Relaxed structures from a DFT study of a Si dangling bond (backed by two O and one Si) near the interface of SiO2 on Si(001) (model 2)

They can include metastable forms and reference structures, such as a clean host or a free molecule. Learned potentials proposed many of the starting structures, and made any amorphous part.

A reaction's end (H6O84Si167, charge +1, net moment 1 μB), relaxed in r2SCAN:
257
Lattice="12.1738 0 0 0 12.1738 0 0.0833 -0.0539 29.9199" pbc="T T T"
H 12.124 8.175 0.05
Si 9.068 6.949 0.212
Si 7.03 10.748 0.541
Si 4.102 5.247 0.669
O 7.853 7.938 0.658
Si 0.936 0.409 0.815
O 8.599 5.578 0.933
H 3.523 1.229 1.122
Si 10.06 3.011 1.092
O 3.86 6.799 1.056
Si 11.166 7.755 1.089
O 2.045 11.422 1.138
Si 4.908 1.758 1.221
Si 0.023 4.096 1.215
Si 10.91 11.645 1.256
Si 7.316 8.841 1.938
O 2.986 9.1 1.883
Si 6.147 0.054 2.212
Si 8.732 4.591 2.233
Si 1.134 2.335 2.294
Si 4.735 3.758 2.371
Si 3.539 7.65 2.412
Si 9.92 1.15 2.48
Si 12.056 6.067 2.46
Si 10.995 9.655 2.461
Si 2.513 10.565 2.451
Si 6.737 4.271 3.534
Si 5.588 7.999 3.503
Si 7.93 0.661 3.634
Si 9.033 9.187 3.617
Si 4.353 11.495 3.613
Si 2.956 3.003 3.679
Si 1.796 6.675 3.702
Si 10.275 5.458 3.819
Si 0.636 10.222 3.825
Si 11.648 1.812 3.872
Si 6.13 6.125 4.894
Si 3.677 1.162 4.974
Si 7.308 2.477 4.989
Si 2.392 4.837 5.049
Si 9.64 7.349 5.041
Si 4.939 9.712 5.013
Si 8.492 10.992 5.015
Si 0.049 12.105 5.126
Si 10.973 3.655 5.155
Si 1.222 8.429 5.165
Si 5.487 1.828 6.348
Si 4.291 5.478 6.306
Si 1.895 0.561 6.415
Si 9.112 3.034 6.423
Si 7.857 6.702 6.402
Si 11.502 7.887 6.429
Si 3.104 9.091 6.401
Si 6.705 10.358 6.402
Si 10.336 11.539 6.4
Si 0.618 4.27 6.483
Si 6.097 0.01 7.736
Si 4.883 3.658 7.714
Si 3.68 7.269 7.743
Si 9.74 1.193 7.758
Si 1.251 2.397 7.767
Si 8.502 4.873 7.763
Si 12.144 6.089 7.814
Si 7.28 8.529 7.766
Si 10.938 9.727 7.777
Si 2.484 10.918 7.771
Si 7.923 0.583 9.107
Si 11.585 1.778 9.115
Si 3.068 3.036 9.112
Si 6.689 4.249 9.122
Si 1.834 6.713 9.119
Si 5.465 7.914 9.129
Si 9.11 9.118 9.121
Si 0.622 10.331 9.11
Si 4.293 11.57 9.118
Si 10.322 5.461 9.153
Si 3.669 1.202 10.489
Si 7.293 2.389 10.462
Si 10.951 3.6 10.463
Si 2.441 4.871 10.454
Si 6.1 6.097 10.475
Si 9.728 7.316 10.489
Si 1.226 8.534 10.503
Si 4.87 9.754 10.487
Si 8.53 10.944 10.486
Si 12.196 12.133 10.505
Si 9.122 2.964 11.808
Si 0.606 4.249 11.794
Si 4.272 5.478 11.813
Si 7.913 6.726 11.85
Si 6.698 10.364 11.834
Si 1.858 0.567 11.87
Si 5.487 1.793 11.861
Si 11.547 7.937 11.852
Si 3.044 9.186 11.863
Si 10.366 11.501 11.866
Si 1.257 2.438 13.144
Si 8.505 4.824 13.094
Si 12.124 6.071 13.133
Si 3.679 7.33 13.134
Si 9.723 1.14 13.2
Si 4.907 3.656 13.173
Si 7.352 8.599 13.213
Si 10.986 9.722 13.32
Si 2.424 10.945 13.343
Si 6.035 12.123 13.251
Si 1.798 6.739 14.386
Si 11.603 1.794 14.452
Si 3.095 3.032 14.505
Si 6.742 4.269 14.527
Si 10.273 5.428 14.47
Si 5.517 7.944 14.494
Si 7.873 0.529 14.574
Si 9.142 9.154 14.697
Si 4.264 11.51 14.735
Si 0.601 10.344 14.773
Si 2.546 4.976 15.686
Si 7.403 2.441 15.845
Si 10.979 3.6 15.78
Si 6.354 6.202 15.816
Si 9.401 7.11 15.879
Si 12.166 0.148 16.021
Si 3.68 1.277 15.979
Si 1.149 8.347 15.988
Si 4.812 9.552 16.075
Si 8.519 11.004 16.12
O 7.862 6.667 16.458
Si 0.623 4.472 16.95
Si 4.22 6.034 17.021
Si 11.483 7.27 17.142
Si 10.112 0.288 17.249
Si 5.58 2.003 17.21
Si 9.35 2.604 17.174
Si 3.196 8.21 17.307
Si 1.806 0.912 17.362
Si 6.737 9.969 17.44
O 12.13 5.838 17.6
O 5.315 3.339 18.096
H 2.168 11.95 18.25
O 6.066 0.895 18.334
Si 1.469 3.005 18.525
O 9.082 3.353 18.641
O 11.323 8.017 18.575
Si 4.266 4.421 18.698
O 3.019 8.514 18.921
Si 5.941 11.587 18.896
O 2.893 3.625 19.066
O 9.931 10.149 19.143
Si 7.294 8.457 19.309
Si 10.526 11.638 19.387
O 8.813 7.873 19.494
O 6.231 7.278 19.633
Si 10.257 8.638 19.579
O 4.535 11.363 19.633
O 0.461 2.921 19.797
O 12.082 11.669 19.865
O 4.916 4.98 20.073
Si 8.874 3.173 20.232
O 7.109 11.562 20.252
H 7.277 10.574 20.411
O 7.872 1.897 20.478
Si 2.926 8.324 20.529
O 9.665 -0.026 20.693
Si 5.362 6.388 20.712
O 2.339 0.033 20.825
O 10.277 2.797 20.934
O 8.208 4.443 20.977
O 1.419 7.937 20.957
O 10.961 8.689 21.017
Si 3.654 11.271 20.999
Si 8.194 0.457 21.081
O 4.029 7.246 21.059
Si 11.871 2.731 21.198
O 3.261 9.735 21.232
Si 0.759 12.092 21.196
O 0.156 1.294 21.78
O 11.696 6.378 21.81
Si 12.184 7.913 21.756
O 6.31 5.985 21.965
O 4.599 11.729 22.217
O 12.231 3.845 22.285
Si 7.33 4.763 22.324
O 0.662 10.951 22.306
H 7.906 0.276 22.5
O 6.578 3.388 22.753
Si 11.994 5.285 22.955
O 0.109 8.619 23.216
O 8.256 5.204 23.575
Si 12.22 10.2 23.586
O 1.158 5.766 23.697
Si 4.602 0.002 23.778
O 4.958 1.568 23.768
O 10.709 10.753 23.786
O 10.813 5.31 24.036
Si 6.109 2.632 24.115
O 3.137 11.888 24.392
Si 9.426 4.78 24.626
O 5.717 11.385 24.616
O 9.551 3.165 24.721
O 7.337 1.834 24.823
O 8.206 10.643 24.755
O 6.333 8.871 24.949
O 0.958 10.495 24.891
O 3.243 5.218 25.001
O 5.618 6.344 24.961
Si 9.727 11.092 25.032
O 5.498 3.742 25.097
O 9.669 0.534 25.23
Si 1.657 5.397 25.179
Si 8.839 1.911 25.449
Si 6.733 10.382 25.354
Si 4.743 5.096 25.509
Si 2.39 10.973 25.497
O 0.976 3.972 25.593
Si 6.054 7.595 25.887
O 3.318 9.706 25.877
O 9.191 5.445 26.08
O 1.281 6.618 26.178
O 10.304 10.168 26.219
O 2.927 2.478 26.525
O 7.385 7.247 26.731
O 0.461 1.552 26.806
Si 1.385 2.909 26.755
O 4.857 7.905 26.926
O 2.168 11.766 26.882
O 8.768 2.234 27.024
O 6.677 10.535 26.979
O 4.723 5.16 27.123
H 3.622 2.611 27.178
Si 8.274 6.019 27.286
Si 3.732 8.994 27.285
O 12.018 8.495 27.483
Si 1.092 7.424 27.577
Si 11.132 9.868 27.568
Si 0.908 0.23 27.666
O 7.298 4.809 27.764
O 12.015 11.204 27.83
O 2.424 8.293 27.919
O 5.427 2.912 28.079
O 1.151 3.688 28.135
Si 5.764 4.505 28.159
O 5.507 0.291 28.259
O 4.42 10.052 28.313
Si 5.835 10.865 28.361
O 9.284 0.151 28.489
Si 8.875 1.719 28.539
O 9.157 6.583 28.524
O 0.92 6.271 28.717
O 10.009 9.787 28.757
Si 5.861 1.67 29.044
O 1.272 0.742 29.162
O 7.455 1.818 29.297
Si 1.312 4.782 29.292
O 9.877 2.648 29.4
O 5.49 5.122 29.616
Si 9.395 11.093 29.581
O 2.881 4.717 29.75

A reaction's end (H6O84Si167, charge +1, net moment 1 μB), relaxed in r2SCAN:
257
Lattice="12.1738 0 0 0 12.1738 0 0.0833 -0.0539 29.9199" pbc="T T T"
H 12.127 8.177 0.054
Si 9.072 6.949 0.209
Si 7.033 10.746 0.544
Si 4.11 5.244 0.667
O 7.854 7.932 0.66
Si 0.936 0.405 0.816
O 8.606 5.573 0.923
H 3.528 1.228 1.113
Si 10.064 3.006 1.087
O 3.861 6.795 1.054
Si 11.168 7.753 1.089
O 2.046 11.419 1.139
Si 4.913 1.757 1.216
Si 0.026 4.094 1.219
Si 10.912 11.64 1.255
Si 7.317 8.838 1.938
O 2.985 9.097 1.882
Si 6.148 0.052 2.212
Si 8.735 4.588 2.227
Si 1.135 2.331 2.295
Si 4.737 3.755 2.368
Si 3.54 7.647 2.41
Si 9.92 1.147 2.477
Si 12.056 6.066 2.461
Si 10.994 9.653 2.462
Si 2.514 10.562 2.451
Si 6.739 4.271 3.53
Si 5.587 7.998 3.502
Si 7.93 0.661 3.632
Si 9.032 9.186 3.617
Si 4.353 11.494 3.611
Si 2.957 3.002 3.677
Si 1.796 6.675 3.701
Si 10.273 5.457 3.816
Si 0.635 10.222 3.825
Si 11.646 1.81 3.87
Si 6.129 6.125 4.891
Si 3.676 1.161 4.971
Si 7.307 2.477 4.985
Si 2.391 4.837 5.046
Si 9.638 7.348 5.04
Si 4.937 9.711 5.012
Si 8.489 10.992 5.013
Si 0.045 12.105 5.125
Si 10.97 3.654 5.152
Si 1.22 8.429 5.164
Si 5.485 1.829 6.344
Si 4.29 5.479 6.302
Si 1.891 0.562 6.412
Si 9.109 3.034 6.419
Si 7.855 6.704 6.4
Si 11.499 7.888 6.428
Si 3.101 9.093 6.399
Si 6.702 10.359 6.4
Si 10.331 11.54 6.399
Si 0.616 4.27 6.479
Si 6.092 0.012 7.733
Si 4.879 3.659 7.709
Si 3.678 7.27 7.739
Si 9.732 1.195 7.756
Si 1.248 2.398 7.764
Si 8.499 4.873 7.759
Si 12.141 6.088 7.811
Si 7.278 8.531 7.764
Si 10.934 9.729 7.776
Si 2.479 10.921 7.769
Si 7.914 0.587 9.107
Si 11.579 1.782 9.108
Si 3.064 3.038 9.107
Si 6.685 4.249 9.117
Si 10.317 5.462 9.148
Si 1.831 6.712 9.114
Si 5.462 7.917 9.125
Si 9.106 9.123 9.123
Si 0.616 10.335 9.108
Si 4.287 11.576 9.114
Si 3.665 1.209 10.488
Si 7.28 2.391 10.463
Si 10.942 3.601 10.458
Si 2.437 4.871 10.45
Si 6.095 6.097 10.467
Si 9.723 7.316 10.484
Si 1.222 8.534 10.495
Si 4.865 9.76 10.479
Si 8.524 10.952 10.488
Si 12.19 12.141 10.5
Si 9.112 2.964 11.803
Si 0.598 4.251 11.787
Si 4.27 5.477 11.806
Si 7.906 6.726 11.841
Si 11.543 7.937 11.844
Si 6.688 10.374 11.832
Si 1.85 0.58 11.863
Si 5.476 1.8 11.872
Si 3.039 9.188 11.851
Si 10.362 11.516 11.867
Si 1.248 2.448 13.146
Si 8.49 4.82 13.085
Si 12.117 6.071 13.128
Si 3.679 7.331 13.119
Si 9.718 1.153 13.21
Si 4.891 3.664 13.187
Si 7.336 8.599 13.197
Si 10.983 9.726 13.305
Si 2.423 10.955 13.32
Si 6.032 12.13 13.261
Si 1.801 6.739 14.368
Si 11.596 1.823 14.466
Si 3.069 3.052 14.522
Si 6.739 4.264 14.533
Si 10.257 5.42 14.457
Si 5.506 7.943 14.487
Si 7.874 0.534 14.591
Si 9.132 9.155 14.665
Si 0.603 10.357 14.744
Si 4.247 11.514 14.727
Si 2.514 5 15.716
Si 10.97 3.627 15.811
Si 6.344 6.2 15.812
Si 9.383 7.113 15.835
Si 7.393 2.441 15.869
Si 1.17 8.367 15.947
Si 12.165 0.149 16.006
Si 3.664 1.283 15.968
Si 4.807 9.56 16.057
Si 8.487 10.966 16.115
O 7.858 6.665 16.442
Si 0.568 4.58 17.003
Si 4.22 6.022 17.044
Si 11.461 7.372 17.066
Si 10.111 0.245 17.229
Si 5.564 1.962 17.216
Si 9.347 2.604 17.204
Si 1.78 0.958 17.342
Si 3.205 8.214 17.292
Si 6.71 9.931 17.442
O 12.081 5.967 17.662
O 5.282 3.288 18.117
O 6.062 0.821 18.267
H 2.129 12.036 18.283
O 11.226 8.362 18.369
Si 1.417 3.049 18.514
O 9.136 3.361 18.672
Si 4.249 4.381 18.716
O 3.022 8.543 18.901
Si 6.077 11.553 18.979
O 2.852 3.622 19.06
Si 7.227 8.331 19.247
O 8.803 7.792 19.4
Si 10.539 11.764 19.428
O 6.237 7.079 19.53
O 9.695 10.197 19.456
Si 10.203 8.567 19.561
H 8.755 10.383 19.714
O 4.633 11.346 19.683
O 0.421 2.915 19.789
O 12.073 11.566 19.882
O 4.867 4.893 20.124
O 7.288 11.588 20.117
Si 8.888 3.217 20.269
O 7.855 1.986 20.508
Si 2.955 8.323 20.505
O 9.705 0.177 20.682
Si 5.354 6.317 20.692
O 2.36 -0.018 20.797
O 1.445 7.92 20.926
O 10.979 8.559 20.94
Si 8.134 0.489 21.014
O 10.288 2.881 21.005
O 8.226 4.507 20.988
O 4.053 7.232 21.004
Si 3.706 11.25 21.002
Si 11.88 2.722 21.216
O 3.289 9.715 21.237
Si 0.792 12.049 21.191
O 0.161 1.255 21.73
Si 12.221 7.848 21.73
O 11.761 6.307 21.786
O 6.293 5.979 21.969
O 0.144 3.79 22.326
Si 7.333 4.776 22.336
O 0.686 10.927 22.314
O 4.592 11.726 22.252
H 7.874 0.29 22.439
O 6.592 3.393 22.761
Si 12.033 5.238 22.964
O 0.091 8.59 23.172
O 8.251 5.217 23.596
Si 12.228 10.165 23.58
O 1.168 5.765 23.722
Si 4.602 0.007 23.804
O 4.956 1.575 23.788
O 10.719 10.724 23.78
O 10.818 5.284 24.004
Si 6.122 2.629 24.119
O 3.134 11.887 24.416
Si 9.434 4.773 24.623
O 9.555 3.158 24.716
O 5.716 11.399 24.653
O 7.346 1.822 24.822
O 8.213 10.638 24.762
O 0.973 10.439 24.884
O 3.256 5.192 25.009
O 5.614 6.353 24.96
O 6.331 8.877 24.954
Si 9.736 11.081 25.026
O 5.527 3.745 25.107
O 9.687 0.524 25.218
Si 1.674 5.388 25.199
Si 8.849 1.898 25.441
Si 6.739 10.385 25.364
Si 4.76 5.094 25.512
Si 2.393 10.948 25.502
O 0.986 3.965 25.608
Si 6.063 7.597 25.888
O 3.332 9.689 25.884
O 9.222 5.44 26.082
O 1.306 6.613 26.195
O 10.319 10.158 26.214
O 2.926 2.445 26.557
O 7.405 7.24 26.711
O 0.463 1.542 26.809
Si 1.389 2.897 26.77
O 4.879 7.902 26.945
O 2.152 11.734 26.886
O 8.782 2.22 27.017
O 6.694 10.526 26.992
O 4.737 5.162 27.127
H 3.634 2.636 27.183
Si 8.293 6.017 27.279
Si 3.747 8.987 27.296
O 12.031 8.492 27.489
Si 1.106 7.422 27.59
Si 11.134 9.86 27.57
Si 0.905 0.22 27.671
O 7.313 4.81 27.762
O 12.004 11.201 27.844
O 2.439 8.288 27.935
O 5.44 2.914 28.079
O 1.147 3.681 28.145
Si 5.78 4.506 28.16
O 5.519 0.291 28.258
O 4.428 10.054 28.319
Si 5.845 10.864 28.365
O 9.285 0.142 28.488
Si 8.884 1.712 28.535
O 9.166 6.588 28.52
O 0.927 6.268 28.729
O 10.006 9.776 28.754
Si 5.871 1.67 29.041
O 1.274 0.736 29.163
O 7.465 1.819 29.295
Si 1.318 4.777 29.299
O 9.888 2.639 29.395
O 5.502 5.122 29.619
Si 9.396 11.085 29.58
O 2.89 4.711 29.745

A reaction's end (H6O84Si167, charge +1, net moment 1 μB), relaxed in HSE06:
257
Lattice="12.1738 0 0 0 12.1738 0 0.0833 -0.0539 29.9199" pbc="T T T"
H 12.099 8.154 0.066
Si 9.047 6.939 0.235
Si 7.034 10.743 0.558
Si 4.104 5.251 0.689
O 7.836 7.923 0.693
Si 0.934 0.403 0.838
O 8.594 5.567 0.959
Si 10.053 3.007 1.114
O 3.894 6.8 1.089
Si 11.146 7.744 1.11
H 3.524 1.223 1.175
Si 4.911 1.751 1.248
Si 0.012 4.095 1.236
O 2.047 11.426 1.169
Si 10.914 11.637 1.286
O 2.99 9.099 1.906
Si 7.313 8.841 1.963
Si 6.155 0.048 2.23
Si 1.131 2.336 2.306
Si 8.734 4.586 2.26
Si 4.742 3.756 2.384
Si 3.546 7.653 2.434
Si 9.924 1.146 2.501
Si 12.047 6.064 2.481
Si 10.995 9.646 2.483
Si 2.517 10.561 2.471
Si 5.59 8.006 3.527
Si 6.738 4.269 3.553
Si 9.032 9.187 3.635
Si 4.359 11.493 3.627
Si 7.933 0.659 3.651
Si 2.957 3.003 3.685
Si 1.794 6.675 3.712
Si 10.273 5.457 3.84
Si 0.638 10.217 3.839
Si 11.65 1.813 3.885
Si 6.132 6.126 4.906
Si 3.681 1.163 4.979
Si 7.309 2.475 5.002
Si 4.942 9.716 5.031
Si 8.495 10.993 5.028
Si 2.393 4.836 5.054
Si 9.639 7.351 5.055
Si 0.05 12.104 5.133
Si 10.975 3.654 5.168
Si 1.224 8.426 5.177
Si 4.292 5.478 6.309
Si 1.897 0.561 6.417
Si 5.487 1.828 6.354
Si 9.114 3.032 6.431
Si 7.858 6.702 6.411
Si 11.502 7.886 6.436
Si 3.105 9.092 6.409
Si 6.708 10.36 6.413
Si 10.339 11.538 6.407
Si 0.621 4.271 6.489
Si 6.098 0.013 7.74
Si 4.884 3.659 7.715
Si 3.682 7.268 7.745
Si 9.743 1.192 7.761
Si 1.255 2.396 7.767
Si 8.505 4.872 7.766
Si 12.146 6.089 7.817
Si 7.281 8.53 7.77
Si 10.941 9.727 7.781
Si 2.485 10.919 7.772
Si 7.926 0.584 9.105
Si 11.589 1.778 9.111
Si 3.07 3.037 9.11
Si 6.69 4.249 9.121
Si 1.836 6.714 9.117
Si 5.466 7.915 9.128
Si 9.112 9.118 9.121
Si 0.624 10.332 9.109
Si 4.294 11.572 9.115
Si 10.324 5.461 9.152
Si 2.444 4.872 10.448
Si 3.671 1.204 10.484
Si 7.294 2.389 10.455
Si 10.953 3.599 10.455
Si 6.102 6.098 10.469
Si 9.73 7.317 10.484
Si 1.229 8.536 10.498
Si 4.871 9.756 10.479
Si 8.532 10.946 10.48
Si 12.199 12.134 10.499
Si 9.124 2.962 11.796
Si 0.608 4.25 11.781
Si 4.275 5.48 11.803
Si 7.915 6.728 11.841
Si 11.549 7.94 11.843
Si 6.698 10.369 11.822
Si 1.86 0.568 11.86
Si 5.49 1.793 11.852
Si 3.047 9.189 11.853
Si 10.369 11.502 11.856
Si 1.258 2.441 13.128
Si 8.508 4.82 13.076
Si 12.125 6.072 13.117
Si 3.684 7.333 13.119
Si 9.724 1.139 13.187
Si 4.911 3.657 13.159
Si 7.354 8.604 13.196
Si 6.036 12.124 13.241
Si 10.991 9.725 13.309
Si 2.427 10.947 13.33
Si 11.605 1.796 14.432
Si 10.275 5.422 14.448
Si 1.801 6.743 14.362
Si 3.096 3.034 14.482
Si 6.748 4.266 14.509
Si 5.52 7.949 14.475
Si 7.876 0.528 14.559
Si 9.142 9.159 14.675
Si 4.264 11.51 14.722
Si 0.607 10.348 14.757
Si 2.549 4.981 15.657
Si 7.407 2.438 15.829
Si 10.982 3.598 15.76
Si 6.363 6.206 15.785
Si 9.402 7.111 15.842
Si 12.173 0.155 15.999
Si 3.678 1.283 15.955
Si 1.154 8.347 15.963
Si 4.815 9.553 16.058
Si 8.522 11.004 16.102
O 7.867 6.67 16.424
Si 0.625 4.483 16.92
Si 4.228 6.039 16.98
Si 11.481 7.275 17.103
Si 10.12 0.286 17.22
Si 5.576 2.006 17.186
Si 9.354 2.601 17.153
Si 1.804 0.938 17.341
Si 3.199 8.204 17.28
Si 6.737 9.981 17.424
O 12.122 5.845 17.557
O 5.316 3.351 18.054
H 2.165 11.986 18.239
O 6.044 0.902 18.317
Si 1.476 3.034 18.503
O 11.315 8.021 18.532
O 9.086 3.346 18.621
Si 4.278 4.435 18.662
O 3.017 8.484 18.897
Si 5.939 11.598 18.886
O 2.904 3.647 19.029
O 9.953 10.152 19.126
Si 7.302 8.472 19.302
Si 10.54 11.641 19.361
O 8.819 7.887 19.476
O 6.244 7.293 19.631
Si 10.266 8.638 19.553
O 4.547 11.365 19.64
O 0.483 2.969 19.785
O 12.09 11.689 19.848
O 4.93 4.993 20.032
Si 8.89 3.179 20.214
O 7.115 11.579 20.233
H 7.281 10.602 20.395
O 7.89 1.906 20.469
Si 2.93 8.307 20.505
O 9.672 -0.019 20.658
Si 5.375 6.389 20.692
O 2.344 0.02 20.817
O 10.299 2.81 20.901
O 1.429 7.918 20.944
O 8.225 4.44 20.972
O 4.039 7.241 21.039
O 10.977 8.673 20.985
Si 3.655 11.259 20.994
Si 8.209 0.465 21.061
Si 11.889 2.759 21.177
O 3.258 9.722 21.198
Si 0.764 12.108 21.18
O 0.182 1.323 21.747
Si 12.195 7.914 21.742
O 11.701 6.385 21.827
O 6.317 5.972 21.943
O 4.584 11.697 22.228
O 12.226 3.859 22.282
Si 7.337 4.755 22.312
O 0.637 10.988 22.302
H 7.929 0.27 22.478
O 6.582 3.383 22.739
Si 11.986 5.289 22.968
O 0.119 8.642 23.188
O 8.251 5.189 23.573
Si 12.22 10.215 23.578
O 4.977 1.55 23.746
O 1.14 5.76 23.725
Si 4.611 -0.011 23.781
O 10.708 10.748 23.805
O 10.797 5.308 24.038
Si 6.107 2.632 24.101
O 3.157 11.891 24.419
Si 9.414 4.782 24.637
O 5.732 11.376 24.611
O 7.334 1.857 24.829
O 9.548 3.171 24.755
O 8.21 10.623 24.781
O 0.971 10.503 24.873
O 3.224 5.221 25.02
O 5.599 6.344 24.965
O 6.328 8.864 24.969
Si 9.725 11.09 25.047
O 5.469 3.741 25.063
O 9.65 0.532 25.227
Si 1.642 5.399 25.205
Si 6.732 10.373 25.369
Si 8.831 1.912 25.464
Si 4.729 5.091 25.505
Si 2.388 10.98 25.506
O 0.964 3.98 25.633
Si 6.036 7.587 25.899
O 3.303 9.712 25.904
O 9.17 5.458 26.084
O 1.267 6.623 26.197
O 10.31 10.181 26.24
O 2.908 2.466 26.54
O 7.358 7.233 26.75
O 0.447 1.562 26.848
Si 1.377 2.911 26.786
O 4.835 7.896 26.928
O 2.146 11.775 26.883
O 8.762 2.21 27.041
O 6.662 10.539 26.99
O 4.726 5.137 27.117
H 3.61 2.599 27.183
Si 8.256 6.013 27.301
Si 3.722 8.989 27.302
O 12.014 8.502 27.505
Si 1.082 7.426 27.595
Si 11.129 9.874 27.589
Si 0.901 0.233 27.69
O 7.287 4.796 27.772
O 2.416 8.288 27.936
O 12.013 11.205 27.856
O 5.414 2.898 28.099
O 1.173 3.688 28.169
Si 5.754 4.489 28.164
O 5.486 0.277 28.29
O 4.423 10.031 28.334
Si 5.829 10.856 28.378
O 9.29 0.154 28.53
O 9.126 6.575 28.547
Si 8.865 1.714 28.562
O 0.906 6.272 28.731
O 10.009 9.792 28.776
Si 5.846 1.657 29.062
O 1.272 0.727 29.186
O 7.439 1.799 29.306
Si 1.302 4.791 29.318
O 9.85 2.653 29.427
O 5.47 5.112 29.614
Si 9.398 11.092 29.609
O 2.859 4.745 29.803
